DFT results

Cr3Se3S (No. 8) (evaluated at temperature T = 600 K) was studied in r2SCAN meta-GGA (remark: metallic, and in good metals electrons carry most of the heat; the lattice part leaves out scattering by electrons, so may be too high), where its phononic part of the thermal conductivity equals 2.4 W/m-K, its isotope-pure lattice thermal conductivity (LTC) equals 2.4 W/m-K, its polycrystalline lattice thermal conductivity (100 nm grain size) equals 2.0 W/m-K, its thermal diffusivity of the lattice equals 1.1 mm²/s, its volumetric specific heat at constant volume equals 2.09 MJ/(m³ K) and its heat-capacity-weighted anharmonic phonon linewidth as a percentage of frequency equals 2.7. Within r2SCAN meta-GGA, alpha-quartz SiO2 (P3221) (at 600 K) is found to have a κ_lat (a axis) of 2.8 W/m-K, a κL,b of 2.8 W/m-K and a lattice thermal conductivity along the c axis of 4.2 W/m-K. CuFeCr4Se8 (No. 216) (evaluated at temperature T = 300 K) was studied in r2SCAN meta-GGA, where its phononic part of the thermal conductivity equals 10 W/m-K, its isotope-pure lattice thermal conductivity (LTC) equals 10 W/m-K, its polycrystalline lattice thermal conductivity (100 nm grain size) equals 4.6 W/m-K, its thermal diffusivity of the lattice equals 5.3 mm²/s, its volumetric specific heat at constant volume equals 1.90 MJ/(m³ K) and its heat-capacity-weighted anharmonic phonon linewidth as a percentage of frequency equals 0.71. α-vanadium pentoxide (No. 59) (evaluated at temperature T = 300 K) was studied in r²SCAN+rVV10, where its phononic part of the thermal conductivity equals 6.9 W/m-K, its isotope-pure lattice thermal conductivity (LTC) equals 6.9 W/m-K, its polycrystalline lattice thermal conductivity (100 nm grain size) equals 5.3 W/m-K, its thermal diffusivity of the lattice equals 2.9 mm²/s, its volumetric specific heat at constant volume equals 2.39 MJ/(m³ K) and its heat-capacity-weighted anharmonic phonon linewidth as a percentage of frequency equals 2.4. In experiments on V2O5 (Pmmn), the thermal conductivity is 4.4 W/(m K) (298 K). Ca3TaN3 (Cmcm) (at 300 K) was studied in r2SCAN meta-GGA, where its phononic part of the thermal conductivity equals 5.8 W/m-K, its isotope-pure lattice thermal conductivity (LTC) equals 5.8 W/m-K, its polycrystalline lattice thermal conductivity (100 nm grain size) equals 3.7 W/m-K, its thermal diffusivity of the lattice equals 2.9 mm²/s, its volumetric specific heat at constant volume equals 2.01 MJ/(m³ K) and its heat-capacity-weighted anharmonic phonon linewidth as a percentage of frequency equals 1.9. TaRhSn (F-43m) (at 300 K) was studied in r2SCAN meta-GGA, where its phononic part of the thermal conductivity equals 19 W/m-K, its isotope-pure lattice thermal conductivity (LTC) equals 20 W/m-K, its polycrystalline lattice thermal conductivity (100 nm grain size) equals 10 W/m-K, its thermal diffusivity of the lattice equals 9.5 mm²/s, its volumetric specific heat at constant volume equals 2.02 MJ/(m³ K) and its heat-capacity-weighted anharmonic phonon linewidth as a percentage of frequency equals 0.56. Mg3MnO4 (No. 47) (evaluated at temperature T = 600 K) was studied in r²SCAN+U, where its phononic part of the thermal conductivity equals 8.8 W/m-K, its isotope-pure lattice thermal conductivity (LTC) equals 8.9 W/m-K, its polycrystalline lattice thermal conductivity (100 nm grain size) equals 5.9 W/m-K, its thermal diffusivity of the lattice equals 2.2 mm²/s, its volumetric specific heat at constant volume equals 3.97 MJ/(m³ K) and its heat-capacity-weighted anharmonic phonon linewidth as a percentage of frequency equals 3.6. Within r²SCAN+rVV10, orthorhombic silicon disulfide (evaluated at temperature T = 300 K) is found to have a κ_lat (a axis) of 1.1 W/m-K, a κL,b of 1.2 W/m-K and a lattice thermal conductivity along the c axis of 36 W/m-K. Within r²SCAN+U, Y2MoO5 (Pnma) (at 600 K) is found to have a phononic part of the thermal conductivity of 4.2 W/m-K, an isotope-pure lattice thermal conductivity (LTC) of 4.3 W/m-K, a polycrystalline lattice thermal conductivity (100 nm grain size) of 3.4 W/m-K, a thermal diffusivity of the lattice of 1.2 mm²/s, a volumetric specific heat at constant volume of 3.40 MJ/(m³ K) and a heat-capacity-weighted anharmonic phonon linewidth as a percentage of frequency of 3.6. Within r²SCAN+rVV10, MnRhSe2 (No. 25) (evaluated at temperature T = 300 K) (remark: metallic, and in good metals electrons carry most of the heat; the lattice part leaves out scattering by electrons, so may be too high) is found to have a phononic part of the thermal conductivity of 2.4 W/m-K, an isotope-pure lattice thermal conductivity (LTC) of 2.4 W/m-K, a polycrystalline lattice thermal conductivity (100 nm grain size) of 1.8 W/m-K, a thermal diffusivity of the lattice of 1.2 mm²/s, a volumetric specific heat at constant volume of 1.91 MJ/(m³ K) and a heat-capacity-weighted anharmonic phonon linewidth as a percentage of frequency of 3.3. CaCuMg30O32 (No. 123) (evaluated at temperature T = 300 K) was studied in r2SCAN meta-GGA, where its phononic part of the thermal conductivity equals 26 W/m-K, its isotope-pure lattice thermal conductivity (LTC) equals 26 W/m-K, its polycrystalline lattice thermal conductivity (100 nm grain size) equals 11 W/m-K, its thermal diffusivity of the lattice equals 7.9 mm²/s, its volumetric specific heat at constant volume equals 3.27 MJ/(m³ K) and its heat-capacity-weighted anharmonic phonon linewidth as a percentage of frequency equals 0.85. Within r2SCAN meta-GGA, AgPdO(PO4) (No. 2) (evaluated at temperature T = 300 K) is found to have a phononic part of the thermal conductivity of 2.0 W/m-K, an isotope-pure lattice thermal conductivity (LTC) of 2.0 W/m-K, a polycrystalline lattice thermal conductivity (100 nm grain size) of 1.8 W/m-K, a thermal diffusivity of the lattice of 0.79 mm²/s, a volumetric specific heat at constant volume of 2.51 MJ/(m³ K) and a heat-capacity-weighted anharmonic phonon linewidth as a percentage of frequency of 3.8.